{"formula": "TiSnF8", "case": "two-dimensional (2D) nanosheet", "xc": "DFT (r2SCAN)", "calculated direct band gap [eV]": 4.274}
{"formula": "lithium aluminium oxide", "sg": "I4/mmm, tetragonal", "case": "at p = 8 GPa", "xc": "PBE+D3(BJ)", "calculated direct band gap [eV]": 3.037}
{"formula": "ordered Sc0.4In0.2Al0.4N", "sg": "Immm, orthorhombic", "case": "-1.5% [100] uniaxial strain", "xc": "DFT (r2SCAN)", "a-axis length [Å]": 3.047, "lattice parameter b [Å]": 4.466, "unit-cell edge length c [Å]": 15.40, "D_calc [g/cm^3]": 5.208, "nearest-neighbor distance averaged over all atoms [Å]": 2.107, "d_min(Sc–first shell) [Å]": 2.116}
{"formula": "Y2Al2GeSi", "sg": "C2/m", "xc": "DFT (PBE)", "d_min(Si–first shell) [Å]": 2.666, "distance from Si to its farthest first-shell neighbor [Å]": 3.027}